Computed values

VASP (r²SCAN) with the Fermi model run on 20 nm Si:P ([P] = 1×10²¹ cm⁻³) on Si:B ([B] = 1×10¹⁷ cm⁻³) after a 1250 °C/0.0036 s anneal finished: drive-in distance = 17.3 nm, sheet resistivity = 177 Ω/sq, junction abruptness = 1.13 nm/decade, active dopant concentration at the surface = 33.8 10¹⁹ cm⁻³